Compound & System & Method & Remark & Initial-state ΔBE(Zn 1s) vs. the Zn mean in the defect-free film [eV] & ΔEB(Zn 1s, initial state) with respect to the same site in the defect-free cell [eV] \\
\hline
amorphous InGaZnO4 quenched at 3 K/ps & Zn atom (bonded to 4 O; 2.87 Å from the defect) at an O vacancy holding two H (charge 0; as two H on metals; the missing O was bonded to 2 In and 1 Zn; nearest metals In at 2.0 Å, In at 2.1 Å, Zn at 2.2 Å, Ga at 2.9 Å and Zn at 3.3 Å) & DFT (r2SCAN) & not checked against measurements; a learned potential made the glass; with the core hole its sign may differ & 0.56 & 0.20 \\